Crystal & System & Method & Remark & min E$_{seg}$ vs. substitutional solute in bulk Ru (E$_{seg}$ < 0: segregation favored) [eV] \\
\hline
titanium at the Σ7 (21-30)[0001] symmetric tilt grain boundary in hcp ruthenium & areal solute density 1/0.61 nm⁻² & DFT-PBEsol & the same calculation in r2SCAN missed its lab check & -1.03 \\